DFT results

We ran LDA on In2PSb (P3m1, #156) (remark: without LO-TO splitting) and found that its highest optical phonon frequency at Γ is 303 cm⁻¹.
When Ga4PBi2Sb (I-42m) is calculated with PBE+D3 (remark: without LO-TO splitting), the highest optical phonon frequency at Γ is 321 cm⁻¹.